First-principles data

gas-phase ion-pair formation e⁻ + MoMeCl5 → MoCl5⁻ + CH3⁺ + e⁻ by PBE0-D3(BJ)//ωB97X-D3(BJ) (remark: not checked against measurements) => reaction threshold energy from thermochemistry at 0 K 6.29 eV